First-principles data

formula, system, method, remark, result
gaseous AlMe(SMe), name: (methanethiolato)(methyl)aluminium, PBE0-D3(BJ)//ωB97X-D3(BJ), not checked against measurements, vertical ionization energy 7.35 eV; adiabatic ionization energy 6.56 eV; vertical electron affinity 0.90 eV; adiabatic electron affinity 1.29 eV; anion vertical detachment energy 1.57 eV
gaseous HfHCl, name: chlorohydridohafnium, B2GP-PLYP-D3(BJ)//ωB97X-D3(BJ), not checked against measurements, vertical ionization energy 7.55 eV; adiabatic ionization energy 7.13 eV; adiabatic electron affinity 1.01 eV; anion vertical detachment energy 1.18 eV
gaseous W(CF3)F5, name: pentafluoro(trifluoromethyl)tungsten, ωB97M-V//ωB97X-D3(BJ), "not checked against measurements; probably too low, as the hole spreads too widely", vertical ionization energy 12.21 eV
gaseous MgCl(NMe2), name: chloro(dimethylamido)magnesium, r2SCAN-D4//ωB97X-D3(BJ), not checked against measurements, vertical ionization energy 7.63 eV; adiabatic ionization energy 7.37 eV; vertical electron affinity 0.26 eV; adiabatic electron affinity 0.93 eV; anion vertical detachment energy 1.59 eV
gaseous RhCl(CO)2, name: dicarbonylchlororhodium, r2SCAN-D4//ωB97X-D3(BJ), not checked against measurements, vertical ionization energy 9.48 eV; adiabatic ionization energy 9.44 eV; vertical electron affinity 1.83 eV; adiabatic electron affinity 2.37 eV; anion vertical detachment energy 2.82 eV
gaseous RhCp, name: (cyclopentadienyl)rhodium, PBE0-D3(BJ)//ωB97X-D3(BJ), not checked against measurements, vertical ionization energy 6.72 eV; adiabatic ionization energy 6.54 eV; vertical electron affinity 0.60 eV; adiabatic electron affinity 0.63 eV; anion vertical detachment energy 0.66 eV
gaseous RuCl2(CO)4, name: tetracarbonyldichlororuthenium, B2GP-PLYP-D3(BJ)//ωB97X-D3(BJ), not checked against measurements, vertical ionization energy 9.48 eV; adiabatic ionization energy 9.25 eV; vertical electron affinity 0.90 eV; adiabatic electron affinity (the anion is in loosely held pieces) 1.81 eV; anion vertical detachment energy (the anion is in loosely held pieces) 3.36 eV
gaseous TiHCl, name: chlorohydridotitanium, CCSD(T)//ωB97X-D3(BJ), not checked against measurements, vertical ionization energy 8.09 eV; adiabatic ionization energy 7.78 eV; vertical electron affinity 0.88 eV
gaseous PtS, name: platinum monosulfide, B2GP-PLYP-D3(BJ)//ωB97X-D3(BJ), not checked against measurements, vertical ionization energy 9.40 eV; adiabatic ionization energy 9.42 eV
gaseous Rh(allyl)2, name: bis(allyl)rhodium, r2SCAN-D4//ωB97X-D3(BJ), not checked against measurements, vertical ionization energy 7.24 eV; adiabatic ionization energy 6.34 eV; vertical electron affinity 1.11 eV; adiabatic electron affinity 1.43 eV; anion vertical detachment energy 1.58 eV
gaseous ZnEt(vinyl), name: ethyl(vinyl)zinc, PBE0-D3(BJ)//ωB97X-D3(BJ), not checked against measurements, vertical ionization energy 8.82 eV; adiabatic ionization energy 8.31 eV
gaseous V(SH)4, name: tetrakis(sulfanyl)vanadium, r2SCAN-D4//ωB97X-D3(BJ), not checked against measurements, vertical ionization energy 8.16 eV; adiabatic ionization energy 7.92 eV; vertical electron affinity 2.08 eV; adiabatic electron affinity 2.57 eV; anion vertical detachment energy 2.91 eV
gaseous AlCl(SMe), name: chloro(methanethiolato)aluminium, ωB97M-V//ωB97X-D3(BJ), not checked against measurements, vertical ionization energy 8.05 eV; adiabatic ionization energy 7.14 eV; vertical electron affinity 1.61 eV; adiabatic electron affinity 2.18 eV; anion vertical detachment energy 2.55 eV
gaseous SiCl3(Me-amd), "name: trichloro(N,N'-dimethylacetamidinato)silane", PBE0-D3(BJ)//ωB97X-D3(BJ), not checked against measurements, vertical ionization energy 8.73 eV; adiabatic ionization energy 8.33 eV; adiabatic electron affinity 0.37 eV; anion vertical detachment energy 1.80 eV
gaseous SnH2Br2, name: dibromodihydridotin, PBE0-D3(BJ)//ωB97X-D3(BJ), not checked against measurements; an electronic state is unsure, vertical ionization energy 10.22 eV
gaseous Zn(OH)(acac), name: (acetylacetonato)(hydroxo)zinc, B2GP-PLYP-D3(BJ)//ωB97X-D3(BJ), not checked against measurements, vertical ionization energy 9.09 eV; adiabatic ionization energy 8.64 eV; adiabatic electron affinity 0.28 eV; anion vertical detachment energy 0.55 eV